DFT results

r2SCAN run on Si in Fd3̄m, cubic, interstitial Be at the 90° Shockley partial, Burgers vector 1/6⟨112⟩, line along ⟨110⟩, glide plane (111), core structure: glide set, with the single-period reconstruction, one defect per 15.4 Å of line finished: Be nearest-neighbour distance at the dislocation core (q = 0) = 2.13 Å, net atomic charge of Be at the dislocation core from Löwdin population analysis, charge state 0 = 1.37 e, distance r from the core center, most stable site, charge state 0 = 2.7 Å, Voronoi excess volume, before segregation, of its most favourable core site at charge 0 = -0.1 %
r2SCAN run on extra Be atom in porous organosilicate glass (SiCOH) with two methyl groups to three Si, defect charge 0, energetically preferred site of each cell, arithmetic mean over cells (remark: this method missed its lab check; the glass is a bond-switching model) finished: NN distance around Be = 1.43 Å